Computed values

| Compound | Space group | System | Functional | Elastic tensor component C44 [GPa] | VRH Poisson's ratio | Aggregate compressional wave velocity VP [km/s] | Transverse acoustic velocity vT in polycrystalline form [km/s] | Elastic Debye temperature θD [K] |
|---|---|---|---|---|---|---|---|---|
| ScCu | #221 | lattice parameters set to ScAg values | DFT (PBEsol) | 31.92 | 0.239 | 4.311 | 2.523 | 310.3 |